We ran r2SCAN on Fe9Al2Si (space group P-3m1) and found that its magnetic moment per atom is 1.80 μ_B/atom.

When VMo2TaSe8 (space group P3m1) is calculated with HSEsol, the magnetic moment per atom is 0.13 μ_B/atom.

We ran PBEsol on LaCoZn3 (space group Pm-3m) and found that its magnetic moment per atom is 0.02 μ_B/atom.

We ran r2SCAN+rVV10 on PdCrS4 (space group P2/m) and found that its magnetic moment per atom is 0.41 μ_B/atom.

We ran PBEsol on Hf4Ru3Co (space group Pmmm) and found that its magnetic moment per atom is 0.08 μ_B/atom.

When FeNi8Au2 (space group C2/m) is calculated with r2SCAN-L, the magnetic moment per atom is 0.70 μ_B/atom.

We ran r2SCAN on Mn3Fe3Ga2 (space group Pmmm) and found that its magnetic moment per atom is 1.96 μ_B/atom.

We ran vdW-DF-cx on Ba2YFe3O8 (space group P4/mmm) (-2.25% (100) biaxial strain) and found that its magnetic moment per atom is 0.85 μ_B/atom.

We ran r2SCAN on MgCo4Zn3 (space group P4/mmm) and found that its magnetic moment per atom is 0.80 μ_B/atom.

When Fe2C (space group I4/mcm) (under an applied pressure of 12 GPa) is calculated with PBEsol+SOC, the magnetic moment per atom is 0.96 μ_B/atom. As measured, Fe2C (χ, C2/c) at ambient pressure has a saturation moment per atom of 1.17 μB.

When C16H28CuN2O2 (space group C2/c) (-2.25% (100) biaxial strain) is calculated with vdW-DF-cx, the magnetic moment per atom is 0.02 μ_B/atom.

When W2CoPt9 (space group P4/mmm) is calculated with PBEsol, the magnetic moment per atom is 0.11 μ_B/atom.

We ran MN15-L on VSi2C3 (space group Cmc21) (Cmc21 order with 44% unlike pairs) and found that its magnetic moment per atom is 0.17 μ_B/atom.

When Co3CuAl4 (space group P3m1) (same cell size and shape as Co3CuIn4) is calculated with rVV10 (remark: doubtful: a control may not isolate what it is meant to, or may not be quite as described), the magnetic moment per atom is 0.47 μ_B/atom.

We ran PBEsol on RbIn2TiCl6 (space group R3) ((0001)-plane biaxial strain: +1.5%, cell clamped out of plane) and found that its magnetic moment per atom is 0.10 μ_B/atom.

We ran MS0 on CMn2 (space group P-3m1) and found that its magnetic moment per atom is 1.66 μ_B/atom.

We ran vdW-DF2 on Co2RuNiCu3 (space group Fmm2) (I4mm-type order, 0% pairs of dissimilar atoms) and found that its magnetic moment per atom is 0.43 μ_B/atom.

When Fe2Mn (space group Immm) is calculated with r2SCAN (remark: not the ground state), the magnetic moment per atom is 3.08 μ_B/atom.

When Heusler MnCo2Si (-1.6% (001) biaxial strain) is calculated with SCAN, the magnetic moment per atom is 1.25 μ_B/atom. Measurements on unstrained MnCo2Si (L2_1 Heusler, Fm-3m) find a saturation moment per atom of 1.23 μB.

When NbCu2 (space group Fd-3m) is calculated with r2SCAN-L (remark: doubtful: the cell isn't fully relaxed), the magnetic moment per atom is 0.41 μ_B/atom.

We ran PBEsol on MnPd5As (space group P4/mmm) (spins parallel) and found that its magnetic moment per atom is 0.63 μ_B/atom.

When CuZnF5 (space group C2/m) (same cell size and shape as CuHgF5) is calculated with r2SCAN, the magnetic moment per atom is 0.27 μ_B/atom.

When Ba3Ta2CrO9 (space group P-3m1) (+2% uniaxial strain along [0001]) is calculated with PBEsol+SOC, the magnetic moment per atom is 0.13 μ_B/atom.

When Ru5Co3 (space group Im-3m) is calculated with MS-B86bl (remark: doubtful), the magnetic moment per atom is 1.35 μ_B/atom.

We ran WC on D019 Fe3Ga and found that its magnetic moment per atom is 1.57 μ_B/atom.

We ran r2SCAN on RaMoF6 (space group R-3m) (+2% biaxial strain in the (11-20) plane) and found that its magnetic moment per atom is 0.25 μ_B/atom.

We ran LDA on Cr3Sn (space group Pm-3n) (same cell size and shape as Mo3Sn) and found that its magnetic moment per atom is 0.00 μ_B/atom.

When HfVSi4C6 (space group Cm) is calculated with MS2, the magnetic moment per atom is 0.08 μ_B/atom.

We ran HSE06 on Rh2CoAl3 (space group P4/mmm) and found that its magnetic moment per atom is 0.12 μ_B/atom.

When Co2Ag (space group I4/mmm) is calculated with LDA, the magnetic moment per atom is 1.07 μ_B/atom.

When ScBi3V2O9 (space group C2/m) is calculated with PBEsol, the magnetic moment per atom is 0.09 μ_B/atom.

We ran WC on L12 FePt3 (space group Pm-3m) (+1.6% [111] uniaxial strain) (remark: not the ground state) and found that its magnetic moment per atom is 1.08 μ_B/atom. Experimentally, unstrained FePt3 (disordered, Fm-3m) has a saturation moment per atom of 1 μB (disordered by plastic deformation, 24.9 at.% Fe).